transition-state theory on RPBE//r2SCAN+rVV10 gives the etch step (*CH2)2(*O)SiF + H2O(g) → (*CH2)2SiF(OH) + *OH (H2O breaking the Si-O back bond; CH2 in place of two of the site's O neighbours) on α-cristobalite SiO2(101) surface with 4.9 single silanols/nm² (computational cell spanning 1.63 nm² in the surface plane) (remark: r2SCAN+rVV10 missed its lab check on barriers) a log10 of the rate of crossing the barrier in s⁻¹ (from the gas at 1 Torr, per free site, 25 °C) of -25.7, a log10 of the rate of crossing the barrier in s⁻¹ (from the gas at 1 Torr, per free site, 250 °C) of -14.0, a log10 of the rate of crossing the barrier in s⁻¹ (from the gas at 1 Torr, per free site, 600 °C) of -7.7, a log10 of the rate constant of crossing the barrier in s⁻¹ (from the adsorbed state, 25 °C) of -20.2, a log10 of the rate constant of crossing the barrier in s⁻¹ (from the adsorbed state, 250 °C) of -6.6 and a log10 of the rate constant of crossing the barrier in s⁻¹ (from the adsorbed state, 600 °C) of 0.6.